Simulation summary

BaMo3O10 (space group P21/c)
functional: r²SCAN
net magnetization: 0.00 μB per atom

KSc6Hf2N9 (space group P-3m1)
functional: r²SCAN
net magnetization: 0.00 μB per atom

cubic Mg₄NiRh₆As₆ (space group Im3̄m)
functional: r²SCAN
net magnetization: 0.00 μB per atom

rhombohedral Li₃ThSnAs₃ (space group R3̄m)
functional: r²SCAN+rVV10
net magnetization: 0.00 μB per atom

CoPd2Pt2 (space group P2/m)
functional: r²SCAN
net magnetization: 0.71 μB per atom

orthorhombic AlTi₁₅O₃₂ (space group Cmmm)
functional: r²SCAN
net magnetization: 0.00 μB per atom

rhombohedral SrPoO₃ (space group R3̄)
functional: r²SCAN
net magnetization: 0.00 μB per atom

monoclinic Pt₃(NH₃)₂(As₂)₃ (space group P2₁/c)
functional: rev-vdW-DF2
net magnetization: 0.00 μB per atom

tetragonal Zn₉Se₈Cl₂ (space group P4̄m2)
functional: r²SCAN+rVV10
net magnetization: 0.00 μB per atom

orthorhombic LiCaCu₂Al₂ (space group Cmmm)
functional: PBEsol
net magnetization: 0.00 μB per atom

Ni4Zn3Pb (space group P4/nmm)
functional: r²SCAN
net magnetization: 0.00 μB per atom

α-germanium selenide (space group Pnma)
functional: vdW-DF3-opt2
net magnetization: 0.00 μB per atom